Task: estimate the GGA-PBEsol result for Ag2In2SeTe3 (C2).
Answer: atomic volume 31.5 Å^3/atom